{"compound": "cubic diamond (carbon)", "system": "-1.2% uniaxial strain along [111]", "method": "AIREBO (force field)", "strain energy [meV atom⁻¹]": 3.813, "uniaxial stress (tension positive) [GPa]": -18.41}
{"compound": "3R-WS2", "space_group": "R3m", "system": "+1.2% shear strain between [11-20] and [1-100]", "method": "r2SCAN+D3(BJ)", "strain energy [meV atom⁻¹]": 0.800, "shear stress τ [GPa]": 1.188}
{"compound": "ordered Ga0.25Al0.75N", "space_group": "#160", "system": "+2% biaxial strain in the (0001) plane", "method": "DFT (PBEsol)", "strain energy [meV atom⁻¹]": 12.16, "⟨σ∥⟩ (tension positive) [GPa]": 8.898}
{"compound": "Ga4TeS3", "space_group": "P3m1", "system": "-0.75% biaxial strain in the (0001) plane", "method": "PET-MAD-S 1.6+D3(BJ) (machine-learned potential)", "strain energy [meV atom⁻¹]": 0.988, "⟨σ∥⟩ (tension positive) [GPa]": -0.920}
{"compound": "Rb2Ca2SbBi", "space_group": "#99", "system": "-3% uniaxial strain along [100]", "method": "r2SCAN meta-GGA", "strain energy [meV atom⁻¹]": 3.985, "uniaxial stress (tension positive) [GPa]": -1.009}
{"compound": "MgCu2SiS4", "space_group": "#121", "system": "+0.75% biaxial strain in the (001) plane", "method": "DFT (PBEsol)", "strain energy [meV atom⁻¹]": 0.610, "⟨σ∥⟩ (tension positive) [GPa]": 0.712}
{"compound": "wurtzite BeS", "space_group": "P63mc", "system": "-1% biaxial strain in the (0001) plane", "method": "PET-MAD-S 1.6 (machine-learned potential)", "strain energy [meV atom⁻¹]": 2.180, "⟨σ∥⟩ (tension positive) [GPa]": -2.458}
{"compound": "InB3N4", "space_group": "#8", "system": "+1% biaxial strain in the (001) plane", "method": "DFT (PBEsol)", "strain energy [meV atom⁻¹]": 2.604, "⟨σ∥⟩ (tension positive) [GPa]": 5.103}
{"compound": "CaAl2C2", "space_group": "#164", "system": "-1.2% biaxial strain in the (0001) plane", "method": "DFT (PBEsol)", "strain energy [meV atom⁻¹]": 4.336, "⟨σ∥⟩ (tension positive) [GPa]": -4.455}
{"compound": "ordered Si0.3Ge0.7", "space_group": "#160", "system": "-1% biaxial strain in the (0001) plane", "method": "PET-OMat-S (machine-learned potential)", "strain energy [meV atom⁻¹]": 2.372, "⟨σ∥⟩ (tension positive) [GPa]": -1.693}
{"compound": "AgCNS", "space_group": "#160", "system": "+0.5% uniaxial strain along [1-100]", "method": "DFT (PBEsol)", "strain energy [meV atom⁻¹]": 0.021, "uniaxial stress (tension positive) [GPa]": 0.062}
{"compound": "ordered Sc0.25In0.25Al0.5N", "space_group": "#160", "system": "+1.5% biaxial strain in the (0001) plane", "method": "PET-OMat-S (machine-learned potential)", "strain energy [meV atom⁻¹]": 6.944, "⟨σ∥⟩ (tension positive) [GPa]": 7.016}
{"compound": "BaAl2SiSe6", "space_group": "#1", "system": "+1.2% biaxial strain in the (010) plane", "method": "MACE-MPA-0 (machine-learned potential)", "strain energy [meV atom⁻¹]": 1.252, "⟨σ∥⟩ (tension positive) [GPa]": 0.595}
{"compound": "wurtzite CdS", "space_group": "P63mc", "system": "+1% uniaxial strain along [0001]", "method": "PET-OMat-S (machine-learned potential)", "strain energy [meV atom⁻¹]": 0.500, "uniaxial stress (tension positive) [GPa]": 0.626}
{"compound": "YSc2In2N5", "space_group": "#166", "system": "-1.5% biaxial strain in the (0001) plane", "method": "r2SCAN meta-GGA", "strain energy [meV atom⁻¹]": 8.277, "⟨σ∥⟩ (tension positive) [GPa]": -6.881}
{"compound": "ordered Si0.5Ge0.5", "space_group": "#156", "system": "+1.5% biaxial strain in the (0001) plane", "method": "PET-MAD-S 1.6 (machine-learned potential)", "strain energy [meV atom⁻¹]": 5.288, "⟨σ∥⟩ (tension positive) [GPa]": 2.577}
{"compound": "cinnabar mercuric telluride", "system": "-1% biaxial strain in the (11-20) plane", "method": "r2SCAN meta-GGA", "strain energy [meV atom⁻¹]": 0.771, "⟨σ∥⟩ (tension positive) [GPa]": -0.390}
{"compound": "Cs2SnHgBr6", "space_group": "#148", "system": "+2.4% biaxial strain in the (0001) plane", "method": "MACE-MPA-0+D3(BJ) (machine-learned potential)", "strain energy [meV atom⁻¹]": 4.321, "⟨σ∥⟩ (tension positive) [GPa]": 0.776}
{"compound": "ordered BeSe0.5Te0.5", "space_group": "#122", "system": "+0.75% biaxial strain in the (100) plane", "method": "vdW-DF-cx", "strain energy [meV atom⁻¹]": 0.780, "⟨σ∥⟩ (tension positive) [GPa]": 0.853}
{"compound": "B19 VPt", "space_group": "Pmma", "system": "+4.5% uniaxial strain along [001], other dimensions held", "method": "PET-OMAD-S (machine-learned potential)", "strain energy [meV atom⁻¹]": 32.41, "uniaxial stress (tension positive) [GPa]": 15.63}
{"compound": "ceria (cerium(IV) oxide)", "system": "+1.5% shear strain between [001] and [110]", "method": "DFT (PBEsol)", "strain energy [meV atom⁻¹]": 0.542, "shear stress τ [GPa]": 0.904}
{"compound": "monoclinic Cu2GeS3", "space_group": "Cc", "system": "-1.5% biaxial strain in the (001) plane", "method": "DFT (PBEsol)", "strain energy [meV atom⁻¹]": 4.398, "⟨σ∥⟩ (tension positive) [GPa]": -2.658}
{"compound": "ZrPtGe", "space_group": "F-43m", "system": "-4.5% biaxial strain in the (001) plane", "method": "r2SCAN meta-GGA", "strain energy [meV atom⁻¹]": 55.44, "⟨σ∥⟩ (tension positive) [GPa]": -10.21}
{"compound": "LiAuH2", "space_group": "R-3m", "system": "+3% uniaxial strain along [0001]", "method": "WC", "strain energy [meV atom⁻¹]": 2.392, "uniaxial stress (tension positive) [GPa]": 2.643}
{"compound": "HfSnPt2Se8", "space_group": "#10", "system": "+2.4% uniaxial strain along [100]", "method": "DFT-LDA", "strain energy [meV atom⁻¹]": 3.215, "uniaxial stress (tension positive) [GPa]": 1.971}
{"compound": "ordered In0.5Al0.5As0.5Sb0.5", "space_group": "#25", "system": "+2.4% uniaxial strain along [010], other dimensions held", "method": "BEEF-vdW", "strain energy [meV atom⁻¹]": 4.544, "uniaxial stress (tension positive) [GPa]": 1.980}
{"compound": "aluminium selenide (Al2Se3)", "space_group": "#9", "system": "+2% biaxial strain in the (001) plane, other dimensions held", "method": "r2SCAN meta-GGA", "strain energy [meV atom⁻¹]": 4.211, "⟨σ∥⟩ (tension positive) [GPa]": 1.252}
{"compound": "ordered PbS0.8Te0.2", "space_group": "#166", "system": "-2% biaxial strain in the (11-20) plane", "method": "PET-OMat-S (machine-learned potential)", "strain energy [meV atom⁻¹]": 6.110, "⟨σ∥⟩ (tension positive) [GPa]": -1.776}
{"compound": "α-zinc pyrovanadate", "space_group": "#15", "system": "+2% biaxial strain in the (001) plane", "method": "DFT (PBEsol)", "strain energy [meV atom⁻¹]": 3.184, "⟨σ∥⟩ (tension positive) [GPa]": 1.955}
{"compound": "MgCdSnS3", "space_group": "#156", "system": "+0.5% biaxial strain in the (11-20) plane", "method": "r2SCAN+D3(BJ)", "strain energy [meV atom⁻¹]": 0.413, "⟨σ∥⟩ (tension positive) [GPa]": 0.642}
{"compound": "Tl2Ga2Se3Te", "space_group": "R3m", "system": "+1.6% biaxial strain in the (0001) plane", "method": "PET-OMat-S+D3(BJ) (machine-learned potential)", "strain energy [meV atom⁻¹]": 3.299, "⟨σ∥⟩ (tension positive) [GPa]": 1.126}
{"compound": "double perovskite tricalcium tungstate", "system": "+1.5% shear strain between [100] and [010]", "method": "PET-MAD-S 1.6 (machine-learned potential)", "strain energy [meV atom⁻¹]": 0.645, "shear stress τ [GPa]": 1.084}